Calculated properties

## Cd2PtO4 (Pbam)
r2SCAN results
shortest Pt–O bond length: 2.02 Å
shortest Cd–O bond length: 2.31 Å

## C6H16CoN10O8 (P-1)
r²SCAN+rVV10 results
shortest Co–O bond length: 2.07 Å

## In3AgPt2Y3 (P-62m)
r2SCAN results
shortest Ag–In bond length: 2.81 Å
shortest Pt–In bond length: 2.89 Å
shortest Y–Pt bond length: 3.02 Å

## ScCmSe3 (Cmcm)
r2SCAN results
shortest Sc–Se bond length: 2.64 Å
nearest-neighbour distance d(Cm–Se): 2.88 Å

## Au3Y2La3 (Immm)
r2SCAN results
shortest Y–Au bond length: 2.96 Å
shortest La–Au bond length: 3.21 Å

## V3CSe3 (P21/m)
r2SCAN results
shortest V–C bond length: 1.96 Å
shortest V–Se bond length: 2.44 Å

## GaCa3Na3Sb4 (P63mc)
r²SCAN+rVV10 results
shortest Ga–Sb bond length: 2.65 Å
shortest Na–Sb bond length: 3.00 Å
shortest Ca–Sb bond length: 3.23 Å

## Co2Ca3Ge4 (C2/m)
r2SCAN results
shortest Co–Ge bond length: 2.33 Å
shortest Ca–Co bond length: 3.01 Å
shortest Ca–Ge bond length: 3.03 Å